DFT results

[DFT-r2SCAN] amorphous indium gallium zinc oxide with an atomic ratio of In:Ga:Zn = 1:2:1, O vacancy (charge +1; the missing O was bonded to 3 In and 1 Ga; nearest metals In at 2.4 Å, In at 2.4 Å, In at 2.6 Å, Ga at 2.9 Å and Zn at 3.1 Å) (remark: not checked against measurements; a learned potential made the glass; it may ionize in a larger cell; this form is never the stable one in HSE06): rms EPR linewidth ΔB_rms (whole pattern, In, Ga and H hyperfine structure) = 541.8 mT, standard deviation σ of the entire In, Ga and H hyperfine pattern in ESR after removing the nucleus with the largest contribution = 66.2 mT, normalized participation ratio of the spin density (~170-atom cell) = 0.047
[LAK on r²SCAN geometries] InGaZnO4 in a low-density amorphous state at 5.53 g/cm³, O vacancy (charge +1; the missing O was bonded to 2 In and 1 Zn; nearest metals In at 2.1 Å, In at 2.1 Å, Zn at 2.7 Å, Zn at 3.6 Å and Zn at 3.7 Å) (remark: not checked against measurements; a learned potential made the glass; it may ionize in a larger cell; this form is never the stable one in HSE06): rms EPR linewidth ΔB_rms (whole pattern, In, Ga and H hyperfine structure) = 284.8 mT, standard deviation σ of the entire In, Ga and H hyperfine pattern in ESR after removing the nucleus with the largest contribution = 151.2 mT, normalized participation ratio of the spin density (~170-atom cell) = 0.062
[LAK on r²SCAN geometries] amorphous Ga-Zn oxide (Ga:Zn = 1:2), O vacancy (charge +1; the missing O was bonded to 3 Ga; nearest metals Ga at 1.6 Å, Ga at 1.9 Å, Ga at 2.4 Å, Zn at 3.5 Å and Zn at 3.7 Å) (remark: not checked against measurements; a learned potential made the glass; this form is never the stable one in HSE06): rms EPR linewidth ΔB_rms (whole pattern, In, Ga and H hyperfine structure) = 48.5 mT, standard deviation σ of the entire In, Ga and H hyperfine pattern in ESR after removing the nucleus with the largest contribution = 33.5 mT, normalized participation ratio of the spin density (~160-atom cell) = 0.057
[DFT-r2SCAN] amorphous indium gallium zinc oxide with an atomic ratio of In:Ga:Zn = 1:1:4, O vacancy holding one H (charge 0; as H on metal; the missing O was bonded to 2 In and 2 Zn; nearest metals In at 1.9 Å, In at 2.2 Å, Zn at 2.3 Å, Zn at 2.5 Å and In at 3.5 Å) (remark: not checked against measurements; a learned potential made the glass; it may ionize in a larger cell; this form is never the stable one in HSE06): rms EPR linewidth ΔB_rms (whole pattern, In, Ga and H hyperfine structure) = 261.9 mT, standard deviation σ of the entire In, Ga and H hyperfine pattern in ESR after removing the nucleus with the largest contribution = 101.5 mT, normalized participation ratio of the spin density (~160-atom cell) = 0.059
[LAK on r²SCAN geometries] amorphous indium gallium zinc oxide with an atomic ratio of In:Ga:Zn = 2:1:2, O vacancy (charge +1; the missing O was bonded to 1 In, 1 Ga and 1 Zn; nearest metals Ga at 1.7 Å, Zn at 1.9 Å, In at 2.1 Å, Zn at 3.3 Å and In at 3.4 Å) (remark: not checked against measurements; a learned potential made the glass; this form is never the stable one in HSE06): rms EPR linewidth ΔB_rms (whole pattern, In, Ga and H hyperfine structure) = 55.8 mT, standard deviation σ of the entire In, Ga and H hyperfine pattern in ESR after removing the nucleus with the largest contribution = 27.4 mT, normalized participation ratio of the spin density (~160-atom cell) = 0.079
[HSE06 on r²SCAN geometries] amorphous Ga-Zn-O with Ga:Zn = 1:5, O vacancy (charge +1; the missing O was bonded to 1 Ga and 2 Zn; nearest metals Ga at 1.8 Å, Zn at 1.9 Å, Zn at 2.6 Å, Zn at 2.8 Å and Zn at 2.9 Å) (remark: not checked against measurements; a learned potential made the glass; this form is never the stable one in HSE06): rms EPR linewidth ΔB_rms (whole pattern, In, Ga and H hyperfine structure) = 70.5 mT, standard deviation σ of the entire In, Ga and H hyperfine pattern in ESR after removing the nucleus with the largest contribution = 0.8 mT, normalized participation ratio of the spin density (~150-atom cell) = 0.040
[LAK on r²SCAN geometries] amorphous In-Ga-O with In:Ga = 1:5, O vacancy holding two H (charge +1; as H2; the missing O was bonded to 3 Ga; nearest metals Ga at 2.2 Å, Ga at 2.2 Å, Ga at 2.5 Å, In at 3.5 Å and Ga at 3.7 Å) (remark: not checked against measurements; a learned potential made the glass; it may ionize in a larger cell; this form is never the stable one in HSE06): rms EPR linewidth ΔB_rms (whole pattern, In, Ga and H hyperfine structure) = 63.2 mT, standard deviation σ of the entire In, Ga and H hyperfine pattern in ESR after removing the nucleus with the largest contribution = 38.0 mT, normalized participation ratio of the spin density (~180-atom cell) = 0.054
[HSE06 on r²SCAN geometries] amorphous Ga-Zn-O with Ga:Zn = 5:1, O vacancy (charge +1; the missing O was bonded to 3 Ga; nearest metals Ga at 1.9 Å, Ga at 2.1 Å, Ga at 2.2 Å, Zn at 2.9 Å and Ga at 3.0 Å) (remark: not checked against measurements; a learned potential made the glass; it may ionize in a larger cell; this form is never the stable one in HSE06): rms EPR linewidth ΔB_rms (whole pattern, In, Ga and H hyperfine structure) = 76.9 mT, standard deviation σ of the entire In, Ga and H hyperfine pattern in ESR after removing the nucleus with the largest contribution = 13.5 mT, normalized participation ratio of the spin density (~170-atom cell) = 0.048
[DFT-r2SCAN] amorphous In-Zn-O with In:Zn = 1:3, interstitial H (charge 0; as H on metal; nearest metals Zn at 1.8 Å, Zn at 1.8 Å, Zn at 2.4 Å, Zn at 3.0 Å and Zn at 3.1 Å) (remark: not checked against measurements; a learned potential made the glass; the structure isn't a minimum in HSE06; this form is never the stable one in HSE06): rms EPR linewidth ΔB_rms (whole pattern, In, Ga and H hyperfine structure) = 13.5 mT, standard deviation σ of the entire In, Ga and H hyperfine pattern in ESR after removing the nucleus with the largest contribution = 5.7 mT, normalized participation ratio of the spin density (~150-atom cell) = 0.058
[LAK on r²SCAN geometries] amorphous In-Ga-O with In:Ga = 3:1, O vacancy (charge +1; the missing O was bonded to 2 In and 1 Ga; nearest metals Ga at 1.8 Å, In at 2.1 Å, In at 2.7 Å, In at 2.9 Å and In at 3.7 Å) (remark: not checked against measurements; a learned potential made the glass; this form is never the stable one in HSE06): rms EPR linewidth ΔB_rms (whole pattern, In, Ga and H hyperfine structure) = 78.9 mT, standard deviation σ of the entire In, Ga and H hyperfine pattern in ESR after removing the nucleus with the largest contribution = 28.9 mT, normalized participation ratio of the spin density (~180-atom cell) = 0.039
[DFT-r2SCAN] amorphous indium gallium zinc oxide with an atomic ratio of In:Ga:Zn = 1:3:2, O vacancy holding one H (charge 0; as H on metal; the missing O was bonded to 1 In, 1 Ga and 1 Zn; nearest metals Zn at 1.8 Å, Ga at 1.8 Å, In at 2.5 Å, Ga at 3.1 Å and Zn at 3.2 Å) (remark: not checked against measurements; a learned potential made the glass; this form is never the stable one in HSE06): rms EPR linewidth ΔB_rms (whole pattern, In, Ga and H hyperfine structure) = 113.1 mT, standard deviation σ of the entire In, Ga and H hyperfine pattern in ESR after removing the nucleus with the largest contribution = 14.5 mT, normalized participation ratio of the spin density (~170-atom cell) = 0.032
[HSE06 on r²SCAN geometries] amorphous Ga-Zn-O with Ga:Zn = 1:1, interstitial H (charge 0; as H on metal; nearest metals Zn at 1.8 Å, Ga at 2.6 Å, Ga at 2.7 Å, Ga at 2.8 Å and Ga at 2.9 Å) (remark: not checked against measurements; a learned potential made the glass; this form is never the stable one in HSE06): rms EPR linewidth ΔB_rms (whole pattern, In, Ga and H hyperfine structure) = 20.4 mT, standard deviation σ of the entire In, Ga and H hyperfine pattern in ESR after removing the nucleus with the largest contribution = 1.8 mT, normalized participation ratio of the spin density (~160-atom cell) = 0.027
[LAK on r²SCAN geometries] amorphous In-Ga-Zn oxide (In:Ga:Zn = 5:1:6), O vacancy (charge +1) (remark: not checked against measurements; a learned potential made the glass; such forms are almost never the stable ones; most sites may ionize in a larger cell): SD of the complete ESR hyperfine pattern from In, Ga and H (19-site average) = 184.3 mT, SD of the complete ESR hyperfine pattern from In, Ga and H (minimum of 19 sites) = 13.0 mT, standard deviation σ of the entire electron paramagnetic resonance spectrum due to indium, gallium and hydrogen hyperfine splittings, largest of 19 sites = 487.6 mT, site-to-site variability (1σ) of the overall EPR envelope width, taken as a standard deviation, from In, Ga and H hyperfine structure (19 sites) = 144.7 mT
[HSE06 on r²SCAN geometries] amorphous In-Ga-Zn oxide (In:Ga:Zn = 2:3:1), O vacancy (charge +1; the missing O was bonded to 1 In and 2 Ga; nearest metals Ga at 1.9 Å, In at 2.6 Å, Ga at 2.8 Å, In at 3.2 Å and Ga at 3.5 Å) (remark: not checked against measurements; a learned potential made the glass; it may ionize in a larger cell; this form is never the stable one in HSE06): rms EPR linewidth ΔB_rms (whole pattern, In, Ga and H hyperfine structure) = 93.6 mT, standard deviation σ of the entire In, Ga and H hyperfine pattern in ESR after removing the nucleus with the largest contribution = 47.5 mT, normalized participation ratio of the spin density (~170-atom cell) = 0.042
[LAK on r²SCAN geometries] non-crystalline Ga2O3, O vacancy (charge +1; the missing O was bonded to 3 Ga; nearest metals Ga at 1.7 Å, Ga at 1.9 Å, Ga at 2.5 Å, Ga at 3.0 Å and Ga at 3.5 Å) (remark: not checked against measurements; a learned potential made the glass; this form is never the stable one in HSE06): rms EPR linewidth ΔB_rms (whole pattern, In, Ga and H hyperfine structure) = 60.2 mT, standard deviation σ of the entire In, Ga and H hyperfine pattern in ESR after removing the nucleus with the largest contribution = 24.5 mT, normalized participation ratio of the spin density (~180-atom cell) = 0.045
[HSE06 on r²SCAN geometries] amorphous Ga-Zn-O with Ga:Zn = 2:1, O vacancy holding one H (charge 0; as H on metal; the missing O was bonded to 2 Ga and 2 Zn; nearest metals Ga at 1.9 Å, Zn at 2.1 Å, Ga at 2.1 Å, Zn at 3.2 Å and Ga at 3.2 Å) (remark: not checked against measurements; a learned potential made the glass; this form is never the stable one in HSE06): rms EPR linewidth ΔB_rms (whole pattern, In, Ga and H hyperfine structure) = 95.4 mT, standard deviation σ of the entire In, Ga and H hyperfine pattern in ESR after removing the nucleus with the largest contribution = 3.2 mT, normalized participation ratio of the spin density (~170-atom cell) = 0.029
[DFT-r2SCAN] amorphous In-Zn-O with In:Zn = 5:1, O vacancy (charge +1; the missing O was bonded to 3 In; nearest metals In at 1.9 Å, In at 2.0 Å, In at 2.1 Å, In at 3.5 Å and In at 3.8 Å) (remark: not checked against measurements; a learned potential made the glass; it may ionize in a larger cell; this form is never the stable one in HSE06): rms EPR linewidth ΔB_rms (whole pattern, In, Ga and H hyperfine structure) = 177.6 mT, standard deviation σ of the entire In, Ga and H hyperfine pattern in ESR after removing the nucleus with the largest contribution = 116.2 mT, normalized participation ratio of the spin density (~170-atom cell) = 0.126
[DFT-r2SCAN] amorphous indium gallium zinc oxide with an atomic ratio of In:Ga:Zn = 1:1:2, O vacancy holding one H (charge 0; as H on metal; the missing O was bonded to 2 In and 2 Zn; nearest metals In at 1.9 Å, Zn at 2.0 Å, Zn at 2.2 Å, In at 2.7 Å and Zn at 3.5 Å) (remark: not checked against measurements; a learned potential made the glass; this form is never the stable one in HSE06): rms EPR linewidth ΔB_rms (whole pattern, In, Ga and H hyperfine structure) = 600.1 mT, standard deviation σ of the entire In, Ga and H hyperfine pattern in ESR after removing the nucleus with the largest contribution = 26.0 mT, normalized participation ratio of the spin density (~160-atom cell) = 0.029
[LAK on r²SCAN geometries] amorphous indium gallium zinc oxide with an atomic ratio of In:Ga:Zn = 3:1:2, O vacancy (charge +1; the missing O was bonded to 2 In and 1 Ga; nearest metals Ga at 1.7 Å, In at 2.1 Å, In at 2.4 Å, Ga at 3.4 Å and Zn at 3.5 Å) (remark: not checked against measurements; a learned potential made the glass; this form is never the stable one in HSE06): rms EPR linewidth ΔB_rms (whole pattern, In, Ga and H hyperfine structure) = 107.8 mT, standard deviation σ of the entire In, Ga and H hyperfine pattern in ESR after removing the nucleus with the largest contribution = 74.1 mT, normalized participation ratio of the spin density (~170-atom cell) = 0.048
[DFT-r2SCAN] amorphous In-Ga oxide (In:Ga = 1:1), O vacancy holding one H (charge 0; as H on metal; the missing O was bonded to 1 In and 2 Ga; nearest metals In at 1.6 Å, Ga at 2.0 Å, Ga at 2.7 Å, Ga at 3.5 Å and In at 3.7 Å) (remark: not checked against measurements; a learned potential made the glass; this form is never the stable one in HSE06): rms EPR linewidth ΔB_rms (whole pattern, In, Ga and H hyperfine structure) = 500.7 mT, standard deviation σ of the entire In, Ga and H hyperfine pattern in ESR after removing the nucleus with the largest contribution = 10.4 mT, normalized participation ratio of the spin density (~180-atom cell) = 0.029